A platinum-on-rhodium substitution (Pt$_{Rh}$) in RhBO$_3$ (#167) (1 out of 8) was studied in DFT-HSE06, where its computed widest gap in the density of states around E$_F$ equals 1.512 eV, its computed gap between the highest occupied and lowest unoccupied levels equals 0.970 eV, its total magnetization of the cell equals 1 μB and its maximum spin magnetic moment on a single atom equals 0.607 μB.
Within PET-MAD-S 1.6 (machine-learned potential), TiV3C2P2 (P3m1) is found to have an atomic volume of 11 Å³/atom.
Within DFT-PBEsol, a neutral copper vacancy defect (v$_{Cu}$) (next to 8 Cu and 2 Zn) in YCu$_{11}$Zn (#2) (supercell size: 26 atoms) is found to have a N(E) within ~0.4 eV of E$_F$ of 0.382 states/eV per atom.
Nb$_4$Co$_3$Rh (#42) was studied in HSE12s+SOC (remark: doubtful: it includes the strain energy of another functional's geometry), where its mixing enthalpy with respect to Pmma NbRh and Pmma NbCo equals 29.78 meV atom⁻¹.
Within DFT-r2SCAN, Ir$_2$Rh$_3$Pt$_2$ (#12) is found to have a compression modulus of 306 GPa.
A (110) film of IrCoCuAl (about 8 Å thick) was studied in DFT-PBEsol, where its WF equals 4.9 eV.
Within DFT-r2SCAN, a tungsten-on-zirconium substitution (W$_{Zr}$) in Zr$_2$FePt$_9$ (#123) (1 out of 4) (remark: not the ground state) is found to have a N(E) within ~0.4 eV of E$_F$ of 0.536 states/eV per atom, a spin polarisation in the vicinity of the Fermi level of -40.65 %, a total magnetization of the cell of 9.581 μB and a maximum spin magnetic moment on a single atom of 3.661 μB.
A freestanding sheet of ZrS$_2$I$_2$ (#2) (2L) was studied in r2SCAN+D3(BJ), where its VBM depth below vacuum equals 6.2 eV.